HfAl<sub>3</sub>/InGaP<sub>2</sub>(001) interface by DFT (r2SCAN) => interfacial energy σ 0.72 J m⁻²